{"formula": "CsSr2PaO5", "sg": "Immm", "xc": "HSE06", "calculated Eg [eV]": 5.18}
{"formula": "CdIn2Cl2F2", "sg": "C2/m", "xc": "r²SCAN+rVV10", "electron effective mass at 2° from [10−1] [m₀]": 0.36, "effective electron mass in the b direction [m₀]": 0.44, "electron effective mass at 26° from the normal to the ab plane [m₀]": 0.47}
{"formula": "α-LiBi", "xc": "r²SCAN", "ρ × λ (worst axis) [×10⁻¹⁶ Ω m²]": 17.0}
{"formula": "K2AsHF6", "sg": "No. 1", "xc": "HSE06", "calculated Eg [eV]": 6.49}
{"formula": "RbAg4Cl7", "sg": "No. 71", "xc": "r²SCAN+rVV10", "number of electrons in occupied 4p states per Rb atom": 6.0, "occupied Rb 4p band centre relative to EF [eV]": -9.50, "number of electrons in occupied 4d states per Ag atom": 9.7, "occupied Ag 4d band centre relative to EF [eV]": -2.88, "number of electrons in occupied 3p states per Cl atom": 5.5, "occupied Cl 3p band centre relative to EF [eV]": -2.77}
{"formula": "Ca3MgNi14", "sg": "R3m", "xc": "r²SCAN", "number of electrons in occupied 3d states per Ni atom": 8.9, "occupied Ni 3d band centre relative to EF [eV]": -1.90}
{"formula": "W2TeSeS2", "sg": "No. 156", "xc": "r²SCAN+rVV10", "Bader partial charge averaged over W sites [e]": 1.20, "Bader partial charge averaged over Te sites [e]": -0.30, "Bader partial charge averaged over Se sites [e]": -0.59, "Bader partial charge averaged over S sites [e]": -0.75}
{"formula": "Mn6O7F5", "sg": "No. 38", "xc": "r²SCAN+U", "300 K effective density of valence-band states NV [per cm³]": 2.7e+20, "separation of the two highest valence bands in the VBM spin channel [eV]": 0.14, "absolute energy difference between the majority- and minority-spin VBMs [eV]": 0.20}